Computed values

When tetragonal MnCuRbTe₂ in No. 119 is calculated with r2SCAN+rVV10, the CBM effective mass is 1.10 m_0.
We ran r²SCAN on TaIrSi in F-43m and found that its CBM effective mass is 0.28 m_0.
We ran r2SCAN+U+rVV10 on trigonal ZrFeI₆ in No. 162 and found that its CBM effective mass is 2.70 m_0.
When triclinic Ag₂BaSiSeS₃ in No. 1 is calculated with r²SCAN, the CBM effective mass is 0.28 m_0.